First-principles data

Within RPBE on rescaled r²SCAN geometries, an isolated [100] wire in vacuum, 0.45 nm in diameter, of AlTi (P4/mmm, tetragonal) (indices of the four-atom cell, 4 atoms per repeat, as Al2Ti2) (remark: not checked against measurements) is found to have a per-atom excess energy E$_{exc}$ vs. bulk (0 K) of 1.705 eV per atom and an energy relative to bulk, normalised to the nominal surface area (T = 0 K) of 1.89 J m⁻².
A free-standing 0.89 nm thick (111) film of Ir (Fm-3m) (4 atomic layers) was studied in r2SCAN (remark: not checked against measurements), where its per-atom excess energy E$_{exc}$ vs. bulk (0 K) equals 0.495 eV per atom and its energy relative to bulk, normalised to the nominal surface area (T = 0 K) equals 2.47 J m⁻².
A free-standing 1.19 nm diameter [10-10] nanowire of WC (P-6m2) (54 atoms per repeat, as W27C27) was studied in RPBE on rescaled r²SCAN geometries (remark: not checked against measurements), where its per-atom excess energy E$_{exc}$ vs. bulk (0 K) equals 0.865 eV per atom and its energy relative to bulk, normalised to the nominal surface area (T = 0 K) equals 3.90 J m⁻².
Within r2SCAN, an isolated [2-1-10] wire in vacuum, 0.61 nm in diameter, of NTa (P-6m2, hexagonal) (8 atoms per unit cell, composition Ta$_{4}$N$_{4}$) (remark: not checked against measurements; magnetic here, unlike the bulk, perhaps spuriously) is found to have a per-atom excess energy E$_{exc}$ vs. bulk (0 K) of 1.397 eV per atom and an energy relative to bulk, normalised to the nominal surface area (T = 0 K) of 3.17 J m⁻².
A free-standing (100) nanofilm (thickness 1.79 nm) of Al (Fm-3m, cubic) (9 monolayers) was studied in RPBE on rescaled r²SCAN geometries (remark: not checked against measurements), where its per-atom excess energy E$_{exc}$ vs. bulk (0 K) equals 0.100 eV per atom and its energy relative to bulk, normalised to the nominal surface area (T = 0 K) equals 0.88 J m⁻².
A free-standing 0.44 nm diameter [111] nanowire of RuAl (Pm-3m) (6 atoms per repeat, as Al3Ru3) was studied in PBEsol on rescaled r²SCAN geometries (remark: not checked against measurements), where its per-atom excess energy E$_{exc}$ vs. bulk (0 K) equals 2.091 eV per atom and its energy relative to bulk, normalised to the nominal surface area (T = 0 K) equals 2.81 J m⁻².
Within RPBE on rescaled r²SCAN geometries, a free-standing 2.11 nm diameter [111] nanowire of Mo (Im-3m) (61 atoms per repeat) (remark: not checked against measurements) is found to have a per-atom excess energy E$_{exc}$ vs. bulk (0 K) of 0.520 eV per atom and an energy relative to bulk, normalised to the nominal surface area (T = 0 K) of 2.77 J m⁻².
A free-standing (111) nanofilm (thickness 1.42 nm) of Al$_{3}$Sc (Pm-3m, cubic) (6 monolayers) was studied in PBEsol on rescaled r²SCAN geometries (remark: not checked against measurements), where its per-atom excess energy E$_{exc}$ vs. bulk (0 K) equals 0.210 eV per atom and its energy relative to bulk, normalised to the nominal surface area (T = 0 K) equals 1.41 J m⁻².
A free-standing (110) nanofilm (thickness 3.11 nm) of Al$_{2}$Cu (I4/mcm, tetragonal) (29 atomic planes thick, aluminum outermost on each side, initially 1.35 Å from the aluminum plane beneath) was studied in PBEsol on rescaled r²SCAN geometries (remark: not checked against measurements), where its energy per atom relative to the bulk crystal at 0 K (excess atoms referenced to Al metal) equals 0.069 eV per atom and its 0 K surface excess energy per nominal area with a metallic Al reservoir for off-stoichiometric atoms equals 1.18 J m⁻².
A free-standing 0.48 nm diameter [110] nanowire of Au (Fm-3m) (3 atoms per repeat) was studied in PBEsol on rescaled r²SCAN geometries (remark: not checked against measurements), where its per-atom excess energy E$_{exc}$ vs. bulk (0 K) equals 1.266 eV per atom and its energy relative to bulk, normalised to the nominal surface area (T = 0 K) equals 1.41 J m⁻².
A free-standing 1.06 nm thick (100) film of TiN (Fm-3m) (5 atomic layers) was studied in PBEsol on rescaled r²SCAN geometries (remark: not checked against measurements), where its per-atom excess energy E$_{exc}$ vs. bulk (0 K) equals 0.164 eV per atom and its energy relative to bulk, normalised to the nominal surface area (T = 0 K) equals 1.49 J m⁻².
A free-standing (111) nanofilm (thickness 0.54 nm) of RhSi (P2$_{1}$3, cubic) (8 atomic layers thick, inequivalent surfaces, Rh termination on top, cleaved 0.81 Å above the next Si plane) was studied in r2SCAN (remark: not checked against measurements), where its per-atom excess energy E$_{exc}$ vs. bulk (0 K) equals 0.583 eV per atom and its energy relative to bulk, normalised to the nominal surface area (T = 0 K) equals 1.96 J m⁻².
A free-standing (111) nanofilm (thickness 1.15 nm) of Ta (Im-3m, cubic) (12 monolayers) was studied in RPBE on rescaled r²SCAN geometries (remark: not checked against measurements), where its per-atom excess energy E$_{exc}$ vs. bulk (0 K) equals 0.516 eV per atom and its energy relative to bulk, normalised to the nominal surface area (T = 0 K) equals 2.57 J m⁻².
Within RPBE on rescaled r²SCAN geometries, a free-standing 1.84 nm diameter [110] nanowire of IrAl (Pm-3m) (84 atoms per repeat, as Al42Ir42) (remark: not checked against measurements) is found to have a per-atom excess energy E$_{exc}$ vs. bulk (0 K) of 0.417 eV per atom and an energy relative to bulk, normalised to the nominal surface area (T = 0 K) of 2.24 J m⁻².
A free-standing (111) nanofilm (thickness 1.81 nm) of Pt (Fm-3m, cubic) (8 monolayers) was studied in r²SCAN on rescaled PBEsol geometries (remark: not checked against measurements), where its per-atom excess energy E$_{exc}$ vs. bulk (0 K) equals 0.177 eV per atom and its energy relative to bulk, normalised to the nominal surface area (T = 0 K) equals 1.69 J m⁻².
A free-standing (10-10) nanofilm (thickness 0.37 nm) of NbSi$_{2}$ (P6$_{2}$22, hexagonal) (5 atomic planes thick, silicon outermost on each side, initially 0.66 Å from the silicon plane beneath) was studied in RPBE on rescaled r²SCAN geometries (remark: not checked against measurements), where its energy per atom relative to the bulk crystal at 0 K (excess atoms referenced to diamond-structure Si) equals 0.732 eV per atom and its nominal-area surface energy γ (0 K, excess atoms at the chemical potential of bulk Si in the diamond structure) equals 1.46 J m⁻².
An isolated [110] wire in vacuum, 0.95 nm in diameter, of AlPt (P2$_{1}$3, cubic) (34 atoms per unit cell, composition Al$_{17}$Pt$_{17}$) was studied in r2SCAN (remark: not checked against measurements; partly reconstructed from the ideal cut), where its per-atom excess energy E$_{exc}$ vs. bulk (0 K) equals 0.804 eV per atom and its energy relative to bulk, normalised to the nominal surface area (T = 0 K) equals 2.12 J m⁻².
A free-standing 0.65 nm thick (11-20) film of Pd2Si (P-62m) (10 atomic layers, unlike faces with the top one Pd-terminated and cut 0.44 Å above the next Pd layer) was studied in PBEsol on rescaled r²SCAN geometries (remark: not checked against measurements), where its per-atom excess energy E$_{exc}$ vs. bulk (0 K) equals 0.494 eV per atom and its energy relative to bulk, normalised to the nominal surface area (T = 0 K) equals 1.83 J m⁻².
Within RPBE on rescaled PBEsol geometries, an isolated [111] wire in vacuum, 0.84 nm in diameter, of AlCo (Pm-3m, cubic) (24 atoms per unit cell, composition Al$_{12}$Co$_{12}$) (remark: not checked against measurements) is found to have a per-atom excess energy E$_{exc}$ vs. bulk (0 K) of 0.795 eV per atom and an energy relative to bulk, normalised to the nominal surface area (T = 0 K) of 2.29 J m⁻².
An isolated [111] wire in vacuum, 1.55 nm in diameter, of AlRh (Pm-3m, cubic) (74 atoms per unit cell, composition Al$_{37}$Rh$_{37}$) was studied in RPBE on rescaled r²SCAN geometries (remark: not checked against measurements), where its per-atom excess energy E$_{exc}$ vs. bulk (0 K) equals 0.405 eV per atom and its energy relative to bulk, normalised to the nominal surface area (T = 0 K) equals 1.85 J m⁻².
A free-standing (001) nanofilm (thickness 1.71 nm) of PTa (I4$_{1}$md, tetragonal) (12-atomic-layer slab, asymmetrically terminated, topmost layer Ta) was studied in RPBE on rescaled r²SCAN geometries (remark: not checked against measurements), where its per-atom excess energy E$_{exc}$ vs. bulk (0 K) equals 0.265 eV per atom and its energy relative to bulk, normalised to the nominal surface area (T = 0 K) equals 2.27 J m⁻².
Within RPBE on rescaled r²SCAN geometries, an isolated [110] wire in vacuum, 0.96 nm in diameter, of Rh (Fm-3m, cubic) (14 atoms per period) (remark: not checked against measurements) is found to have a per-atom excess energy E$_{exc}$ vs. bulk (0 K) of 0.771 eV per atom and an energy relative to bulk, normalised to the nominal surface area (T = 0 K) of 2.09 J m⁻².
Within PBEsol on rescaled r²SCAN geometries, an isolated [111] wire in vacuum, 0.57 nm in diameter, of Cu (Fm-3m, cubic) (14 atoms per period) (remark: not checked against measurements) is found to have a per-atom excess energy E$_{exc}$ vs. bulk (0 K) of 1.045 eV per atom and an energy relative to bulk, normalised to the nominal surface area (T = 0 K) of 2.12 J m⁻².
A free-standing 1.83 nm thick (100) film of ZrN (Fm-3m) (8 atomic layers) was studied in RPBE on rescaled r²SCAN geometries (remark: not checked against measurements), where its per-atom excess energy E$_{exc}$ vs. bulk (0 K) equals 0.096 eV per atom and its energy relative to bulk, normalised to the nominal surface area (T = 0 K) equals 1.16 J m⁻².
Within RPBE on rescaled r²SCAN geometries, a free-standing (112) nanofilm (thickness 0.46 nm) of Al$_{3}$Ti (I4/mmm, tetragonal) (D022 structure, 2 atomic layers) (remark: not checked against measurements) is found to have a per-atom excess energy E$_{exc}$ vs. bulk (0 K) of 0.548 eV per atom and an energy relative to bulk, normalised to the nominal surface area (T = 0 K) of 1.25 J m⁻².
Within RPBE on rescaled r²SCAN geometries, a free-standing 1.97 nm diameter [111] nanowire of Nb (Im-3m) (48 atoms per repeat) (remark: not checked against measurements) is found to have a per-atom excess energy E$_{exc}$ vs. bulk (0 K) of 0.471 eV per atom and an energy relative to bulk, normalised to the nominal surface area (T = 0 K) of 2.01 J m⁻².
A free-standing 1.11 nm thick (0001) film of MoP (P-6m2) (7 atomic layers, both faces P-terminated) was studied in PBEsol on rescaled r²SCAN geometries (remark: not checked against measurements), where its energy per atom relative to the bulk crystal at 0 K (excess atoms referenced to black phosphorus) equals 0.224 eV per atom and its E$_{excess}$/A$_{nominal}$ at 0 K (surplus atoms vs. black P) equals 1.40 J m⁻².
Within RPBE on rescaled PBEsol geometries, an isolated [2-1-10] wire in vacuum, 0.98 nm in diameter, of Co (P6$_{3}$/mmc, hexagonal) (18 atoms per period) (remark: not checked against measurements) is found to have a per-atom excess energy E$_{exc}$ vs. bulk (0 K) of 0.608 eV per atom and an energy relative to bulk, normalised to the nominal surface area (T = 0 K) of 2.21 J m⁻².
An isolated [2-1-10] wire in vacuum, 0.44 nm in diameter, of Ru (P6$_{3}$/mmc, hexagonal) (3 atoms per period) was studied in r2SCAN (remark: not checked against measurements; magnetic here, unlike the bulk, perhaps spuriously), where its per-atom excess energy E$_{exc}$ vs. bulk (0 K) equals 2.640 eV per atom and its energy relative to bulk, normalised to the nominal surface area (T = 0 K) equals 3.41 J m⁻².
Within r2SCAN, a free-standing 0.63 nm thick (100) film of W (Im-3m) (4 atomic layers) (remark: not checked against measurements; magnetic here, unlike the bulk, perhaps spuriously) is found to have a per-atom excess energy E$_{exc}$ vs. bulk (0 K) of 1.346 eV per atom and an energy relative to bulk, normalised to the nominal surface area (T = 0 K) of 4.28 J m⁻².
Within r2SCAN, an isolated [110] wire in vacuum, 1.15 nm in diameter, of AlNi (Pm-3m, cubic) (36 atoms per unit cell, composition Al$_{18}$Ni$_{18}$) (remark: not checked against measurements; magnetic here, unlike the bulk, perhaps spuriously) is found to have a per-atom excess energy E$_{exc}$ vs. bulk (0 K) of 0.598 eV per atom and an energy relative to bulk, normalised to the nominal surface area (T = 0 K) of 2.36 J m⁻².
A free-standing 0.43 nm diameter [100] nanowire of Ru2Si (Pnma) (6 atoms per repeat, as Ru4Si2) was studied in PBEsol on rescaled r²SCAN geometries (remark: not checked against measurements), where its per-atom excess energy E$_{exc}$ vs. bulk (0 K) equals 2.217 eV per atom and its energy relative to bulk, normalised to the nominal surface area (T = 0 K) equals 2.99 J m⁻².